First-principles data

monoclinic Li2NiO3 in C2/c by r2SCAN+U → incompressibility 134 GPa
monoclinic Hf5Ti2N8 in C2/m by DFT (r2SCAN) → formation energy -1.90 eV/atom
tetragonal Mg17Co3O20 in I4/m by hybrid DFT (HSE06) → net magnetic moment μ 0.00 μB/atom
(0001)-oriented hexagonal Ti2Nb3N6 surface in P6_3/mcm by DFT (r2SCAN) → E_vac − EF 2.07 eV
triclinic CdAl3SnAs5 in P1 by DFT (r2SCAN) → density ρ 4.59 g/cm^3, cohesive energy 3.39 eV/atom
tetragonal Cs10Ge4Te3 in P-42m by r2SCAN+rVV10 → formation energy -0.78 eV/atom
AlWO4F in C2/c by DFT (r2SCAN) → formation energy -2.82 eV/atom
(011)-oriented orthorhombic SiH2S surface in Amm2 by r2SCAN+rVV10 → γ_surf 0.17 J m⁻²
rhombohedral Sr3YScO6 in R-3c by DFT (r2SCAN) → atomic volume 14.9 Å^3/atom
tetragonal Y2Nb3N in P4/nmm by DFT (r2SCAN) (remark: the magnetic order is undecided) → maximum local moment m_max 0.15 Bohr magnetons, Js 0.03 T, magnitude of the spin polarisation P at the Fermi energy 7 %, ferromagnetic stabilization energy relative to the lowest competing magnetic order -3 meV per magnetic atom
monoclinic Mg2NiCu2Si in C2/m by hybrid DFT (HSE06) → theoretical band gap Eg 0.00 eV
Ta3Ni5Sb5 in C2 by DFT (r2SCAN) → net magnetic moment μ 0.00 μB/atom
monoclinic In3SbS6 in P2_1/m by HSEsol → formation energy -0.56 eV/atom
Ti4PdZnGa10 in Immm, (111) surface by DFT (r2SCAN) (remark: on (111), next to Ga, Ti and Zn) → r²SCAN co-adsorption energy of adjacent H2 fragments -0.61 eV
Ti2BN in P63mc, (10-12) surface by DFT (r2SCAN) → γ_surf 2.66 J m⁻²
cubic Y3Ga3Mo2O12 in Ia-3d by DFT (r2SCAN) → formation energy -2.70 eV/atom
monoclinic ordered Cd0.25Zn0.75SnN2 in C2 by r2SCAN+rVV10 → density ρ 6.71 g/cm^3, decomposition energy ΔEd (compound minus competing phases) 43 meV atom⁻¹, cohesive energy 3.72 eV/atom
orthorhombic lanthanum cobaltite in Pnma by hybrid DFT (HSE06) → theoretical smallest direct gap 2.65 eV, density ρ 7.49 g/cm^3, decomposition energy ΔEd (compound minus competing phases) 23 meV atom⁻¹; vs experiment: LaCoO3 (R-3c): band gap = 0.3 eV, density = 7280 kg/m³ (298 K, from lattice constants)
tetragonal CsNa2Th4Mg6P6N4F in I4/mmm by DFT (r2SCAN) → rigidity modulus 31 GPa, Young's modulus E 79 GPa
W4AlC3 in P63/mmc by DFT (r2SCAN) → net magnetic moment μ 0.00 μB/atom
Dy2Sn2O7 in Fd-3m, ion: Cu, by: interstitial, directions: 1 by a search for hops corrected in HSE06 (with a learned potential, which alone relaxed some or all structures) → lowest barrier to long-range interstitial Cu migration with the HSE06 hybrid functional 1.79 eV
orthorhombic VFe6Si6 in Immm by DFT (r2SCAN) (remark: the magnetic order is undecided) → maximum local moment m_max 2.19 Bohr magnetons, Js 0.00 T, magnitude of the spin polarisation P at the Fermi energy 0.00 %, ferromagnetic stabilization energy relative to the lowest competing magnetic order -3 meV per magnetic atom
α-diplatinum silicide by DFT (r2SCAN) → density ρ 14.99 g/cm^3, cohesive energy 6.11 eV/atom, Fermi-level density of states 0.23 per eV per atom; vs experiment: density = 15.196 g/cm³ (α, ZrH2 type, at 34 at.% Si, X-ray density)
Fe9Co17Al6 in Fm-3m by DFT (r2SCAN) → formation energy -0.34 eV/atom
CuAlBPN4 in I-4, (112) surface by r2SCAN+rVV10 (remark: may be polar) → γ_surf 2.41 J m⁻²
hexagonal Zr3CdB4 in P-6m2 by DFT (r2SCAN) → formation energy -0.81 eV/atom
cubic Sr3MgHfSi3O12 in Ia-3 by DFT (r2SCAN) → net magnetic moment μ 0.00 μB/atom
cubic Ru2TaIn in Fm-3m by DFT (r2SCAN) → rigidity modulus 124 GPa, Young's modulus E 319 GPa
KBa7Sr7Cm(O2)16 in P1 by DFT (r2SCAN) → rigidity modulus 33 GPa, Young's modulus E 87 GPa
(011)-oriented triclinic LiC32O4N2H33 surface in P1 by r2SCAN+D4 (remark: may be polar) → γ_surf 0.25 J m⁻²
(010)-oriented orthorhombic Ca4InBi surface in Pmc2_1 by RPBE (remark: relaxed again to a volume 8% larger than its try's) → Ead of N using RPBE -0.53 eV
cubic AuGaAl in F-43m by DFT (r2SCAN) → rigidity modulus 28 GPa, Young's modulus E 78 GPa